Simulation summary

Q: What does r2SCAN+rVV10 give for an O atom (in CH3O2S; bonded to S, and to Ti of the surface; one of 2 alike) of reacted MeSO3H (split into CH3O2S (on Ti) and OH (on Ti)) on pristine TiN (100) facet (coverage 0.86 × 10¹⁴ cm⁻²) (remark: other products may be lower)?
A: The bond length O-S is 1.53 Å, the bond length O-Ti (to the surface) is 2.08 Å and the height above the adsorbate-free surface's top heavy atom is 2.1 Å.